First-principles data

r²SCAN predicts that a suspended (101)-oriented film, 0.59 nm in thickness, of Mo1 Si2 (I4/mmm, #139) (slab of 6 atomic layers cleaved to leave Si 0.99 Å above the underlying Mo plane on each face, upper face carrying an ordered array of 7.4 N adatoms per nm²) (remark: partly reconstructed from the ideal cut; magnetic here, unlike the bulk, perhaps spuriously; functionals differ widely on its moments) has a density of states at the Fermi energy per conductor atom of 0.417 states/(eV atom).